Computed values

According to rev-vdW-DF2, the reaction AlCl3* → AlCl2* + Cl* on Al/Rh-terminated RhAl(110) precovered with 11.9 F per nm² (1.01 nm² cell) (remark: the surface itself rearranges; counts from the reactant's rearranged layer; may include a further rebuilding of the surface) has an Al-Cl separation at the saddle point for the dissociating bond of 2.78 Å, a ν‡ (magnitude of the imaginary frequency, fixed slab) of 42 cm-1, a total net Bader charge of the adsorbed species in the TS geometry of 0.32 e and a ZPE difference between transition state and initial state of -0.01 eV.
According to rev-vdW-DF2, CH2CH(O)CCH(ads) → CHCCH(CH)O(ads) + H(ads) on the Rh(100) surface has a C-H separation at the saddle point for the dissociating bond of 1.64 Å, a ν‡ (magnitude of the imaginary frequency, fixed slab) of 779 cm-1, a total net Bader charge of the adsorbed species in the TS geometry of -0.88 e and a ZPE difference between transition state and initial state of -0.14 eV.